DFT results

Crystal & Space group & Case & Method & Remark & Result \\
\hline
SiH2Cl2* → SiHCl2* + H* on Co/Si-terminated CoSi(100) with 3.4 preadsorbed CH2CHCH2 per nm² & - & slab area 1.17 × 10⁻¹⁴ cm² per cell & RPBE//rev-vdW-DF2 & the layer rearranges into a higher form than its reference, and a lower one may exist; an adsorbed state may be short-lived; it may split as it lands; the reactant is unbound in this method, so this means little & ETS − EIS, with the adsorbed reactant as initial state 0.20 eV \\
ZrF4(s) & C2/c & etch reaction ZrF4(s) + 4 iPrOH(g) → Zr(OiPr)4(g) + 4 HF(g) & r2SCAN+rVV10 & - & overall reaction energy, normalized per atom removed 4.43 eV \\
α-cristobalite SiO2(101) with 4.9 Si-CH3 per nm² & - & etch step (*O)3Si(CH3) + HF(g) + H2O(g) → (*O)3SiF + CH4(g) + H2O(g) (HF replacing CH3, with H2O as the proton's relay), 1.63 nm² cell & r2SCAN+rVV10 & - & zero-point energy correction to the barrier relative to the adsorbed reactant -0.06 eV; ZPE correction to ETS (referenced to the separated reactants) 0.11 eV; ZPE correction to the coadsorption energy of both molecules before reaction 0.17 eV; ZPE contribution to the overall reaction energy (reactants and products both separated) 0.04 eV \\
monoclinic hafnium(IV) oxide & P2_1/c & complex of a titanium substitutional on hafnium and the oxygen self-interstitial (Ti_Hf–O_i), charge +1, spin 1/2, about C1 symmetry, nucleus: Hf with 8 O at 2.08 to 2.35 Å, 2.17 Å from the atom with the most spin & HSE06 & - & Voronoi spin population of the atom -0.012 electrons; p-orbital spin population in the atom's PAW sphere -0.001 electrons; d-orbital spin population in the atom's PAW sphere -0.012 electrons \\
niobium(III) nitride (NbN) & Fm-3m & compressive loading in the [100] direction, uniaxial stress state & r2SCAN & in r2SCAN the structure is unstable, or nearly so, even before it's strained & stored elastic energy at 23% strain in compression 2872.7 meV atom⁻¹; stored elastic energy at 23.5% strain in compression 3052.8 meV atom⁻¹; stored elastic energy at 24% strain in compression 3236.6 meV atom⁻¹; stored elastic energy at 24.9% strain in compression 3565.8 meV atom⁻¹; stored elastic energy at 26% strain in compression 3997.9 meV atom⁻¹; stored elastic energy at 26.5% strain in compression 4197.8 meV atom⁻¹ \\
ordered Hf0.5Zr0.5O2 & Pc & complex of a carbon substitutional on oxygen and an yttrium substitutional on hafnium (C_O–Y_Hf), polar orthorhombic phase, Hf and Zr in alternate (001) planes, charge +1, on the O site with 2 Zr at 2.04 to 2.16 Å and 1 Hf at 2.13 Å, atom: Zr with 6 O at 2.03 to 2.28 Å and 1 C at 2.12 Å, 2.1 Å from the defect & r2SCAN ΔSCF & such values missed their lab check, which had only other elements & Zr 3d core-level shift (CLS) referenced to the ideal bulk crystal -0.99 eV; initial-state Zr 3d binding-energy shift with respect to the pristine crystal -0.78 eV; ΔEB(Zr 3d) due to final-state effects (vs. the pristine host) -0.21 eV \\
amorphous In-Ga-Zn oxide (In:Ga:Zn = 3:1:1) & - & O atom (bonded to 3 In and 1 Zn; 3.15 Å from the defect) at an O vacancy holding one H (charge -1; as H on metal; the missing O was bonded to 3 In and 1 Zn; nearest metals In at 2.0 Å, Zn at 2.2 Å, In at 2.3 Å, In at 2.3 Å and Ga at 3.0 Å) & HSE06 on r2SCAN geometries & such values missed their lab check; a learned potential made the glass; it may ionize in a larger cell; metals trap two of the electrons, and in HSE06 such forms are almost never as stable as charge +1; includes a lasting rearrangement of the glass & ¹⁷O quadrupole coupling constant (C_Q) 2.37 MHz \\
amorphous Si3N4 with 4.3 NH2 and 4.3 NH per nm² & - & F atom (in a molecule with no bond to the surface; bonded to C; one of 6 alike) of intact adsorbed hexafluoroacetylacetone (enol), coverage 0.86 per nm² & PBEsol ΔSCF on r2SCAN+rVV10 geometries & not checked against measurements; one small patch, and a learned potential made the glass; the surface is metastable, as it has a lower form; at best metastable, as a reacted form is lower; less sure, as electrons probably drifted into a level that the hole pulls down & F 1s chemical shift relative to F bonded to C in gas-phase Hhfac, mean over 6 alike atoms -1.71 eV \\
amorphous In-Ga-Zn oxide (In:Ga:Zn = 1:1:2) & - & Zn atom (neighbours O at 1.93, 1.96, 2.01 and 2.01 Å; nearest metal Zn at 2.68 Å; 3.13 Å from the defect) at an O vacancy holding one H (charge 0; as H on metal; the missing O was bonded to 1 In and 2 Zn; nearest metals Zn at 1.7 Å, Zn at 2.0 Å, In at 2.3 Å, Zn at 3.0 Å and Zn at 3.1 Å) & r2SCAN & not checked against measurements; a learned potential made the glass; the isotropic part lacks core polarization; this form is never the stable one in HSE06 & Fermi contact term a_iso for ⁶⁷Zn 4.8 MHz; principal ⁶⁷Zn hyperfine coupling constant of smallest magnitude 4.1 MHz; intermediate-magnitude ⁶⁷Zn A-tensor principal component 4.4 MHz; largest-magnitude principal value of the ⁶⁷Zn hyperfine tensor 5.8 MHz \\
hydroxylated monoclinic ZrO2(-111), with 4.5 bridging OH per nm² & - & Cl atom (bonded to Si; one of 3 alike) of intact adsorbed Si2Cl6, coverage 0.75 per nm² & r2SCAN+rVV10 & partly dissociated, with a bond stretched by over 18%; a bond of the surface opens & bonded Cl–Si distance 2.04 angstrom; height h above the top non-H atom of the adsorbate-free slab 4.6 angstrom \\
SiH2I2* → SiHI2* + H* on F-precovered, Si-terminated NbSi2(10-12) (16.3 F/nm²) & - & slab area 1.53 × 10⁻¹⁴ cm² per cell & harmonic transition-state theory on rev-vdW-DF2 & this method missed its lab check on clean surfaces' barriers; the surface itself rearranges; it may split as it lands; the layer has a lower arrangement that the search missed; the layer rearranges into a higher form than its reference, and a lower one may exist; may include a further rebuilding of the surface; only an estimate, as no saddle converged & 200 °C forward rate constant, log10(k/s⁻¹) -9.5; 300 °C forward rate constant, log10(k/s⁻¹) -5.6; 400 °C forward rate constant, log10(k/s⁻¹) -2.8 \\
amorphous indium gallium zinc oxide with an atomic ratio of In:Ga:Zn = 5:1:3 & - & In atom (bonded to 6 O; 3.95 Å from the defect) at an O vacancy holding one H (charge +1; as H on metal; the missing O was bonded to 2 In and 2 Zn; nearest metals In at 1.9 Å, Zn at 2.0 Å, Zn at 2.4 Å, In at 2.6 Å and Ga at 3.5 Å) & HSE06 on r2SCAN geometries & such values missed their lab check, which had only other elements; a learned potential made the glass & nuclear quadrupole interaction constant C_Q(¹¹⁵In) 202 MHz \\
amorphous Ga2O3 & - & O atom (bonded to 3 Ga; 3.45 Å from the defect) at an O vacancy holding two H (charge +2; as one H on metal and a hydroxyl; the missing O was bonded to 3 Ga; nearest metals Ga at 1.9 Å, Ga at 2.3 Å, Ga at 2.5 Å, Ga at 2.7 Å and Ga at 2.9 Å) & r2SCAN & such values missed their lab check; a learned potential made the glass & ¹⁷O quadrupole coupling constant (C_Q) 5.21 MHz; electric field gradient asymmetry parameter 0.20 \\
Cd-Te bond breaking by OH⁻(aq) in CdTe modeled as a Cd(OH)(H2O)2-TeH cluster & - & reactants plus 3 explicit H2O, etchant conc. 1 M, hydrolysis route & ωB97M-V/C-PCM//B3LYP-D4 & this method missed its lab check; the change with temperature is unreliable; the metal has fewer neighbors than in many solids, so may react far more easily than its film; the metal may hold too few waters; ωB97M-V's barriers on metals are below measured ones & log10 of the pseudo-first-order Eyring rate constant per bond in s⁻¹ at 80 °C and 1 mol/L etchant 2.8 \\
antipolar Pbca phase of HfO2 with 3.12% of anion sites occupied by N and 1.56% of O sites left vacant for charge compensation & - & clamping: polar-phase (111) plane at +2% biaxial strain, orientation: lowest in energy for this phase, cell: Hf32O61N2 & PBEsol & not checked against measurements & ΔE vs. polar Pca21 film -9.6 meV per formula unit \\
gas-phase protolysis MnCp2 + CH3C(O)OH → Mn(CH3C(O)O)Cp + CpH & - & - & transition-state theory with Eckart tunneling on PW6B95-D3(BJ)//ωB97X-D3(BJ) & the same calculation in ωB97M-V missed its lab check on rates; a ground state's spin is unsure & log10 k_HPL at 100 °C (k in cm³/molecule/s) -15.2; log10 k_HPL at 200 °C (k in cm³/molecule/s) -15.0; log10 k_HPL at 300 °C (k in cm³/molecule/s) -14.9; log10 k_HPL at 400 °C (k in cm³/molecule/s) -14.8 \\
ordered In0.25Al0.75P & P-43m & barium substitutional on aluminum (Ba_Al), ordered structure, atoms exchanged with the bulk elements & rev-vdW-DF2 with HSE06 band edges & not converged with the cell's size; not checked against measurements & defect formation enthalpy with the Fermi energy at midgap 2.08 eV; thermodynamically stable charge state at EF = E_VBM + Eg/2 -1 e \\
non-crystalline Ga-Zn oxide of metal composition Ga:Zn = 1:5 & - & Zn atom (bonded to 4 O; 3.93 Å from the defect) (the higher in shift of 2 such) at an O vacancy holding one H (charge +1; as H on metal; the missing O was bonded to 1 Ga and 3 Zn; nearest metals Zn at 1.7 Å, Zn at 2.1 Å, Zn at 2.2 Å, Ga at 3.0 Å and Zn at 3.4 Å) & r2SCAN & not checked against measurements; a learned potential made the glass; without the cell's charged background, about 0.2 eV higher per unit of positive charge; with the core hole its sign may differ & initial-state ΔBE(Zn 1s) vs. the Zn mean in the defect-free film -0.11 eV; Zn 1s BE shift (initial state only, same atom, defective minus pristine) -0.08 eV \\
C & Fd-3m & Ge on C's site next to interstitial H, net spin 0 μB at charge +1 and 1 μB at charge 0 & DD-r2SCAN & it has rearranged away from the named sites; the pair isn't bound at some charges; such values missed their lab check & Franck–Condon shift dFC in charge state +1, from the geometry of charge state 0 0.17 eV; Huang–Rhys S of the final charge state +1 after a vertical transition at the geometry of charge state 0 2.8; effective mode energy in charge state +1, one-dimensional +1/0 configuration coordinate 63 meV; Franck–Condon shift dFC in charge state 0, from the geometry of charge state +1 0.52 eV; Huang–Rhys S of the final charge state 0 after a vertical transition at the geometry of charge state +1 5.2; effective mode energy in charge state 0, one-dimensional +1/0 configuration coordinate 101 meV \\
bare (0001)-oriented Ru & - & band of the skeletal bend at B bonded to two F and Ru (mixed with the Ru-F stretch of F bonded to B and Ru; the higher in wavenumber of 2 such; one mode per cell) at the reacting site before the step F* + BF2* → BF3 (earlier: BF3 dissociates at its bond to F), computational cell 1.0 nm² in area & r2SCAN+rVV10 & - & proportion of the band due to the named motion 43 % \\
rhombohedral lanthanum aluminium oxide & - & complex of a hafnium substitutional on aluminum and the oxygen vacancy (Hf_Al–V_O), most stable geometry for each charge state & HSE06 & rough, as the host's stress is far from linear; not checked against measurements & Ω_rel at q = 0 12.7 Å^3 \\
the reaction Ni(PF3)2* → Ni(PF3)* + PF3* on Ni-terminated δ-Ni2Si(100) (axes b < a < c) & - & - & rev-vdW-DF2 & this method missed its lab check; no saddle, as the path falls straight to the products; the top lies below the separated reactants or products & proposed-path barrier height above the adsorbed initial state -0.08 eV \\
I_S-doped wurtzite CdS (P63mc, 1.39% of S sites, 2.8×10²⁰ cm⁻³) & - & ordered doping with neutral centers, lattice parameters constrained to undoped r2SCAN+rVV10 values, excluding spin-orbit coupling & TASK on r2SCAN geometries & not checked against measurements & free-electron-to-donor ratio n/ND 1 \\
nickel monosilicide (NiSi) & Pnma & vanadium substitutional on silicon & PBEsol on r2SCAN geometries & not checked against measurements & V impurity formation energy, referenced to bulk V and bulk Si 1.96 eV \\
reaction IrCp(CO)2* → Ir(cyclo[CCHCHCHCH])(CO)2* + H* on Si-terminated IrSi(011) (axes b < a < c) & - & - & harmonic transition-state theory on r2SCAN+rVV10//rev-vdW-DF2 & the same calculation in rev-vdW-DF2 missed its lab check on barriers; an adsorbate's ring lies on the surface, and has nearly left its metal & log10 of the reverse reaction rate per site in s⁻¹ at unit coverages and 300 °C -0.5 \\
adsorbate-free Co (0001) facet & - & surface Co atom (bonded to 9 Co, and to Ga of the adsorbate; level with the adsorbate-free surface's top heavy atom; one of 2 alike) beside intact adsorbed GaMe3, coverage = 1.19/nm2 & r2SCAN ΔSCF on r2SCAN+rVV10 geometries & its lab check passed, but had no case like this; its calibration, in a metal, may not carry over; at best metastable, as a reacted form is lower; about the mean of a spin-split line & Co 2p3/2 core-level binding energy relative to EF (calibrated against one experimental peak) 778.32 eV \\
a-HfSiO4 & - & reaction Si-O + CH3OH → Si-OCH3 + H-O of one molecule with one Si-O bond, attack at Si 4-fold coordinated by O, leaving O linked to 1 Si and 1 Hf with a 103° bond angle, one 1.59 Å bond chosen for low product energy & r2SCAN+rVV10 & not checked against measurements; a learned potential made the glass; other bonds change too; the search is unsure in glasses with a metal & relative energy ΔE of the reactant complex (free gas + empty glass = 0) 0.12 eV \\
CH4 on the θ-CuAl2(101) surface terminated by Al and Cu & - & - & r2SCAN+rVV10//rev-vdW-DF2 & the same calculation in rev-vdW-DF2 missed its lab check & adsorption energy, with more negative values meaning stronger binding -0.12 eV \\
isolated-molecule (gas-phase) reaction Hf(N(CH3)2)4 + H2O2 → Hf(N(CH3)2)3(OOH) + HN(CH3)2 & - & - & transition-state theory with Eckart tunneling on ωB97M-V//ωB97X-D3(BJ) & this method missed its lab check on rates; part of the path wasn't followed, so the barrier may be higher; overstated, as the saddle lies below the reactants & log10 k_HPL at 100 °C (k in cm³/molecule/s) -9.4; log10 k_HPL at 200 °C (k in cm³/molecule/s) -9.7; log10 k_HPL at 300 °C (k in cm³/molecule/s) -10.4; log10 k_HPL at 400 °C (k in cm³/molecule/s) -11.0 \\
otherwise H-passivated (110) surface of Si & - & band of the bend of SiH bonded to three Si (8 modes per cell) beside the reacting site before the step SnCl4(g) → SnCl3* + Cl* (at two bonded surface atoms (bare Si and bare Si)), computational cell 1.3 nm² in area & rev-vdW-DF2 & - & intensity-weighted harmonic frequency ΣI_iω_i/ΣI_i 603 cm^-1 \\
ruthenium substituted on a Ti site at the CSL interface between C54-type TiSi2(001) and Ta-terminated WC-type TaN(0001) & - & 1 solute per 1.38 nm², 7:19 surface-cell coincidence, twist 4.2°, TaN strain -1.2% and -1.8%, axes set so that a < b < c & PBEsol & the same calculation in r2SCAN missed its lab check; an idealized interface, with no sites tried inside the TaN; the conductor would break within itself first & ΔW_sep per solute atom (Rice-Wang), solute on the TaN fracture surface, negative for embrittlement 1.70 eV \\
protolytic ligand substitution of PtF6(g) with CH3CH(CH3)OH(g) that produces Pt(CH3CH(CH3)O)F5(g) and releases HF(g) & - & - & PW6B95-D3(BJ)//ωB97X-D3(BJ) & the same calculation in ωB97M-V missed its lab check on transition metals' reaction enthalpies; a species has a lower, rearranged form; strong spin-orbit coupling is left out & ΔrH(298 K) -160.4 kJ mol⁻¹ \\